| crystal | symmetry | method | result |
|---|---|---|---|
| Be2 Ru1 | No. 194 | r2SCAN | bulk modulus K 211 GPa |
| cubic Na3SbSe4 | - | r2SCAN | ΔEf -0.88 eV atom⁻¹ |